First-principles data

Crystal  Space group  Method  Rms displacement along one axis at 298 K (Zr) [Å]  Rms displacement along one axis at 298 K (Ni) [Å]  Rms displacement along one axis at 298 K (Sn) [Å]
half-Heusler ZrNiSn  F-43m  r2SCAN  0.064  0.068  0.065